DFT results

Hf2AlB6, (10-10)-oriented slab, about 9 Å thick ({11-20} on the underlying hexagonal axes), with Nb for the outermost Hf
functional: HSEsol+SOC
remark: doubtful
electron work function: 4.94 eV

tetragonal LaPdAuSn2 (space group P4/nmm, tetragonal), (100) face, 6.9 Å film
functional: PBEsol
electron work function: 4.13 eV

Mg5Cu, (10-10) film, about 9 Å thick ({11-20} on the underlying hexagonal axes), with In for the outermost Mg
functional: r2SCAN
electron work function: 4.13 eV

tetragonal NiCu3 (space group I4/mmm, tetragonal), (100) face, 7.1 Å film
functional: PBEsol
electron work function: 4.79 eV

Au4Cu2Zn3, (001) film, about 12 Å thick (on the ordered crystal's own axes), with Pd for the outermost Au
functional: BEEF-vdW
electron work function: 4.75 eV

bcc Fe (space group Im-3m, cubic), (110) face, 9.9 Å film
functional: r2SCAN
electron work function: 4.89 eV
experiment: work function 5.05 eV (bcc, single crystal, (110) face)

Pt2NiGe4 (space group R-3m), (11-20) surface, 5.9 Å film
functional: PBEsol
electron work function: 4.75 eV

orthorhombic Cu6Zn5Al (space group Cmmm, orthorhombic), (010) face, 18.9 Å film
functional: SOGGA
electron work function: 4.80 eV

monoclinic AgAl (space group P2_1/m, monoclinic), (001) face, 19.9 Å film
functional: HSEsol
remark: doubtful
electron work function: 4.51 eV

Ti5In4, (110)-oriented slab, about 7 Å thick, with Al for the outermost In
functional: PBEsol
electron work function: 4.34 eV

VMo, (001)-oriented slab, about 12 Å thick ({100} on the underlying cubic axes), with Cr for the outermost Mo
functional: SOGGA
remark: doubtful
electron work function: 3.78 eV

orthorhombic SrLaIr2Ge4 (space group Amm2, orthorhombic), (010) face, 8.8 Å film
functional: optB88-vdW
electron work function: 3.32 eV

Fe4Co3Pd (space group I4/mmm), (100) surface, 9.6 Å film
functional: PBEsol
electron work function: 4.82 eV

PbFCl-type HoSF, (100) face, 5.6 Å film
functional: PBEsol
electron work function: 5.43 eV

monoclinic Ti2Pt3Zn (space group C2/m, monoclinic), (100) face, 4.1 Å film
functional: r²SCAN+rVV10
electron work function: 4.21 eV

rhombohedral Sc4PtAu2Zn (space group R-3m, rhombohedral), (11-20) face, 11.7 Å film
functional: HSE06
electron work function: 3.75 eV

tetragonal BaPd2Sn2 (space group P4/nmm, tetragonal), (100) face, 9.5 Å film
functional: PBEsol
electron work function: 3.77 eV

cubic CuAlGe (space group F-43m, cubic), (110) face, 4.1 Å film
functional: r²SCAN+D3(BJ)-ATM+SOC
remark: doubtful
electron work function: 4.48 eV

tetragonal ZrAu2Al2 (space group P4/nmm, tetragonal), (100) face, 6.1 Å film
functional: HISS
electron work function: 4.46 eV

Ca2Pd6As3 (space group P-62m), (10-10) surface, 12.6 Å film
functional: r²SCAN+SOC
electron work function: 3.88 eV

monoclinic Ca4PdIn (space group C2/c, monoclinic), (001) face, 8.4 Å film
functional: SOGGA
electron work function: 2.85 eV

HfGe2 (space group Cmcm), (100) surface, 9.5 Å film
functional: r2SCAN
remark: doubtful: the cell's symmetry or starting geometry may have kept it from a lower structure
electron work function: 4.57 eV

orthorhombic Pd3In2As (space group Cmc2_1, orthorhombic), (100) face, 5.8 Å film
functional: BEEF-vdW
remark: doubtful: the cells may differ in a second way, such as a distortion that only some of them made, so their differences needn't come from the stated change
electron work function: 4.57 eV

orthorhombic Ni2InSn2 (space group Pmmn, orthorhombic), (100) face, 4.4 Å film
functional: PBEsol
electron work function: 4.45 eV

Fe4IrAl5, (110)-oriented slab, about 8 Å thick, with In for the outermost Al
functional: BEEF-vdW
electron work function: 4.24 eV

orthorhombic Y3Cu2 (space group Cmmm, orthorhombic), (110) face, 12.7 Å film
functional: mBEEF
electron work function: 3.21 eV

Cr2GaC (space group R3m), (11-20) surface, 4.2 Å film
functional: PBEsol
electron work function: 4.13 eV

HfZrTi2Se8, Br incorporated on the Se sublattice (next to 2 Ti and 1 Zr) in a sheet, 1 in 32
functional: PBEsol
electron work function: 5.24 eV

monoclinic Ag3In2Sn2 (space group C2/m, monoclinic), (110) face, 9.0 Å film
functional: OFR2
electron work function: 4.21 eV

hexagonal YCuIn (space group P-62m, hexagonal), (10-10) face, 12.9 Å film
functional: HISS
electron work function: 3.37 eV

orthorhombic Fe6AlSi5 (space group Immm, orthorhombic), (001) face, 17.5 Å film
functional: LDA
electron work function: 5.08 eV

monoclinic CaY3Bi4 (space group P2/c, monoclinic), (010) face, 8.8 Å film
functional: vdW-DF3-opt2
electron work function: 4.39 eV